| Formula | Space group | System | Functional | Remark | Result |
|---|---|---|---|---|---|
| low-density amorphous InGaZnO4 (mass density 4.75 g/cm³) containing an H_i defect | - | - | HSE06 (relaxed in HSE06) | a learned potential made the glass; not checked against measurements; in r2SCAN it would probably ionise first at some sites; a larger cell would probably lower r2SCAN's barrier at some sites | standard deviation over sites of the lowest single-hop barrier, charge -1, from H on metal to a hydroxyl 0.34 eV |
| α-aluminium oxide | - | arsenic atom occupying an aluminum lattice site, μ_tot(q = +1) = 1 μB, μ_tot(q = 0) = 0 μB | r2SCAN | one charge is never the lowest (negative U); such barriers missed their lab check, and real ones can be far lower | classical electron capture barrier at charge +1 from the configuration coordinate diagram 1.31 eV; E_b (Marcus), electron capture, q = +1 1.65 eV; classical barrier for hole capture at charge state 0 (configuration-coordinate diagram) 0.45 eV; Marcus barrier for valence-band hole capture by the 0 charge state 0.27 eV |
| monoclinic gallia | - | molybdenum atom occupying a gallium lattice site, Ga tetrahedral site, +1 charge state, 2 unpaired electrons, phonon–carrier scattering omitted, 1e20 defects cm⁻³, mean over directions | r2SCAN + T-matrix and Boltzmann transport | this method missed its lab check on dopants that give free carriers; the defect's scattering is probably a little low; leaves out scattering by the defect's spin or reorientation | κ_ph at T = 200 K 19.1 W/m-K; κ_ph at T = 400 K 10.1 W/m-K; κ_ph at T = 600 K 7.02 W/m-K |
| the reaction Zr(CH3O)(MeCp)2(CH3)* + H* → Zr(MeCp)2(CH3)* + CH3OH* on Si-terminated ZrSi2(021) (axes c < a < b) | - | - | optB88-vdW//rev-vdW-DF2 | the same calculation in rev-vdW-DF2 missed its lab check; only an estimate, as no saddle converged | E_a relative to separately adsorbed reactants 2.11 eV |
| the reaction H2O* + Cl* → HCl* + OH* on Mo(110) precovered with 5.3 Cl per nm² | - | 1.12 nm² cell | RPBE//rev-vdW-DF2 | not checked against measurements; the layer rearranges into a higher form than its reference, and a lower one may exist; an adsorbed state may be short-lived | energy change of the surface reaction, each species adsorbed on its own 0.80 eV |
| In-Zn-O in the amorphous phase (In:Zn at. ratio 2:1) | - | In atom (neighbours O at 2.09, 2.09, 2.18, 2.19, 2.27 and 2.55 Å; nearest metal In at 3.28 Å), quenched, defect-free, sample ID 7 | r2SCAN ΔSCF | not checked against measurements; a learned potential made the glass | ΔE_B(In 3d) with respect to the pristine-film In average -0.09 eV |
| 6-cation-layer rutile (P42/mnm) TiO2(110) slab in vacuum | - | 2x1 cell, bare film, Be-doped at 1 Ti sites with 1 O vacancy, cell area 38 Å², dopants in the 2nd cation layer | r2SCAN+rVV10 | this method missed its lab check | E_seg(Be) vs. slab center, negative means segregation is favored 0.259 eV per Be |
| interstitial Ga near the a-Al2O3/a-InGaZn4O7 interface | - | 1.0 Å past interface 1 into the amorphous InGaZn4O7, for q = +3 bound to 5 O, for q = +1 bound to 3 O + 1 Zn | r2SCAN | one site in one model; includes a wider rearrangement of the stack; the defect moves or rebonds away from this site; the same calculation in HSE06 missed its lab check | spacing of the (q/q−1) and (q+1/q) charge transition levels, U_eff = ε(q/q−1) − ε(q+1/q), at q = +2 -1.58 eV |
| In2O3 in the amorphous state | - | O atom (bonded to 4 In; to 3 In without the defect; 2.81 Å from the defect) at two interstitial H from a split H2 (charge 0; as one H on metal and a hydroxyl; the metals nearest to either H are In at 1.7 Å, In at 2.7 Å, In at 2.8 Å, In at 2.9 Å and In at 3.2 Å) | HSE06 on r2SCAN geometries | such values missed their lab check; a learned potential made the glass; includes a lasting rearrangement of the glass; the sign means little, as η is near 1 | ¹⁷O quadrupolar coupling constant C_Q 3.16 MHz |
| atomic C adsorbed on Al/Cu-terminated θ-CuAl2(101) | - | - | rev-vdW-DF2 | this method missed its lab check; the surface itself rearranges | ΔE_form (ref. CH4(g) and H2(g)) 2.19 eV |
| hafnon (hafnium(IV) silicate) | - | silicon–silicon complex (Si_Hf–Si_Hf), charge +1, spin 1/2, about C1 symmetry, nucleus: Hf with 8 O at 2.11 to 2.28 Å, 4.55 Å from the atom with the most spin | HSE06 | the isotropic part lacks core polarization | ¹⁷⁷Hf A-tensor eigenvalue of smallest magnitude -1.17 MHz; principal component of A(¹⁷⁷Hf) with the second-largest magnitude -1.27 MHz; largest-magnitude principal value of the ¹⁷⁷Hf hyperfine tensor -1.36 MHz |
| SiO2 on strained Si0.75Ge0.25(001), lattice-matched in-plane to Si | - | Si dangling bond (backed by two Si and one Ge, a centre of the Pb family) with added Cl near the interface, in the Si0.75Ge0.25, 0.9 Å away from interface 1 | r2SCAN | one site in one model; shallow levels aren't counted; a lower structure may be missing | stable charge from the valence band maximum to the conduction band minimum of Si0.75Ge0.25 0.00 e |
| hydroxylated anatase TiO2(001) slab with 4.7 terminally bound OH per nm² of surface | - | surface Ti atom (bonded to 4 O, and to O of the adsorbate; 1.5 Å below the adsorbate-free surface's top heavy atom) beside the adsorbed product of the step OH* + AcOH → OAc* + H2O, adsorbed at a surface density of 0.78 × 10¹⁴ per cm² | PBEsol ΔSCF on r2SCAN+rVV10 geometries | the real surface's full reconstruction is left out; the product may have lower forms; less sure for a transition metal in a compound | Ti 2p3/2 chemical shift referenced to the substrate's own Ti 2p3/2 line -0.15 eV |
| zinc-blende InP | F-43m | B on P's site, neutral, 2 unpaired electrons, 1e20 defects/cm³ | HSE06 (partly with r2SCAN force constants) + T-matrix and Boltzmann transport | the same calculation in r2SCAN missed its lab check; leaves out scattering by the defect's spin or reorientation; rough, as its electronic state depends on the k-points | lattice thermal conductivity κ_L at 300 K in the mass-only approximation for defect scattering 67.4 W/m-K; lattice thermal conductivity at 300 K with defect scattering from force-constant changes only 16.5 W/m-K |
| homogeneous gas reaction in which WH(O)2Cl and BH3 swap ligands to yield WH2(O)2 and BH2Cl | - | - | collision-limit rate theory on PW6B95-D3(BJ)//ωB97X-D3(BJ) | not checked against measurements; no saddle was found, and the real rate may be far lower; the pair may be trapped as a complex | log10 rate constant (upper bound, cm3 molecule-1 s-1, 100 °C, high-P limit) -16.5; log10 rate constant (upper bound, cm3 molecule-1 s-1, 200 °C, high-P limit) -14.9; log10 rate constant (upper bound, cm3 molecule-1 s-1, 300 °C, high-P limit) -13.9; log10 rate constant (upper bound, cm3 molecule-1 s-1, 400 °C, high-P limit) -13.1 |
| gaseous NBr3 | - | name: nitrogen tribromide | G0W0@ωB97X-D3(BJ)//ωB97X-D3(BJ) | not checked against measurements | ionisation energy of occupied level 7, counted from the highest, degenerate levels grouped 21.7 eV; ionisation energy of occupied level 8, counted from the highest, degenerate levels grouped 25.1 eV; ionisation energy of occupied level 9, counted from the highest, degenerate levels grouped 29.3 eV |